DFT results

Compound, System, Functional, Remark, Result
"interstitial F in loosely packed, low-density amorphous InGaZnO4 (5.24 g/cm³)", "site where it relaxes to a fluoride ion in charge state -1, F coordinated to two Zn atoms at 2.00 and 2.03 Å, EF at the CBM, relative to ½F2", HISS, a learned potential made the glass; not checked against measurements; one site in one model, formation energy at charge -1 -3.85 eV
Al_Ti in the TiN(001)–m-HfO2(010)–TiN(001) capacitor stack with 7.5 surplus O per nm², "site in the electrode's interface layer (interface 1), CN(N) = 5, CN(O) = 1, 9.4×10¹³ cm⁻²", LAK, one site in one model; only its sign was checked against measurements, "change in electron barrier height, ΔΦB,n (positive = higher EWF) 0.01 eV"